formula & space group & method & remark & energy of mixing from BaInO3 and SrInO3 in the Pm-3m structure [meV/atom] \\
\hline
BaSrIn$_{2}$O$_{6}$ & Fm$\bar{3}$m, #225 & TPSS & doubtful: the cell and its end members may not have kept one structure & 2.417 \\